Q: What does r2SCAN with HSE06's shift give for Te0.77Si0.23 glass (remark: a learned potential made the glass; this method failed a lab check: Tauc gap, between like materials)?
A: The calculated Tauc gap is 0.998 eV.

Q: What does r2SCAN with HSE06's shift give for amorphous Al50Si50 oxynitride with 9% N (remark: a learned potential made the glass)?
A: The calculated Tauc gap is 5.954 eV and the refractive index at 633 nm is 1.631.

Q: What does r2SCAN with HSE06's shift give for amorphous Hf86Zr14 oxynitride with 6% N (remark: a learned potential made the glass)?
A: The calculated Tauc gap is 4.561 eV and the refractive index at 633 nm is 2.156.

Q: What does r2SCAN with HSE06's shift give for Hf0.87Al0.13Ox glass (remark: a learned potential made the glass)?
A: The calculated Tauc gap is 5.549 eV and the refractive index at 633 nm is 2.044.